At the HSE level, V_Si near the Si<sub>2</sub>N<sub>2</sub>O/Si(001) interface (Δz = 0.9 Å into Si from interface 1, bonded to 2 N, 2 Si) (remark: one site in one model; this method missed its lab check) shows an isotropic Si-29 hyperfine coupling of the atom with the most spin (charge state -3) of -380.9 MHz.
At the HSE level, an O vacancy near the interface of Hf<sub>0.5</sub>Zr<sub>0.5</sub>O<sub>2</sub> on SiO<sub>2</sub> on Si(001) (0.2 Å into the Si from interface 4, the lower (001) face of Si against SiO2, at a site bonded to 2 Si) (remark: one site in one model; this method missed its lab check) shows an isotropic Si-29 hyperfine coupling of the atom with the most spin (charge state -1) of -406.7 MHz.
According to HSE, interstitial H near the interface of pseudomorphic Ge on Si(001) (6.8 Å into Si from interface 1, 2 Si bonds at q = +1, 1 Si bonds at q = -1) (remark: one site in one model; this method missed its lab check) has an isotropic Si-29 hyperfine coupling of the atom with the most spin (charge state 0) of -114.4 MHz.
At the HSE level, an O vacancy with added 2 H near the interface of SiO2 on Si(001) (model 2) (depth in Si = 0.8 Å, relative to interface 1) (remark: one site in one model; this method missed its lab check) shows an isotropic Si-29 hyperfine coupling of the atom with the most spin (charge state -1) of -107.7 MHz.
At the HSE level, a Si vacancy near the interface of ZrO2/SiO2 on Si(001) (7.2 Å into the Si from interface 1, the upper (001) face of Si against SiO2, at a site bonded to 4 Si) (remark: one site in one model; this method missed its lab check) shows an isotropic Si-29 hyperfine coupling of the atom with the most spin (charge state +1) of -297.1 MHz.